Simulation summary

wurtzite GaN (P63mc), Mn-Zn pair (Mn_Ga–Zn_Ga), charge 0, spin 3/2, about Cs symmetry, nucleus: Zn with 4 N at 2.00 to 2.13 Å, part of the defect, 3.2 Å from the atom with the most spin
functional: HSE06
remark: the isotropic part lacks core polarization
smallest-magnitude principal value of the ⁶⁷Zn hyperfine tensor: 3.68 MHz
intermediate-magnitude principal value of the ⁶⁷Zn hyperfine tensor: 3.88 MHz
⁶⁷Zn A-tensor principal value (largest by magnitude): 3.93 MHz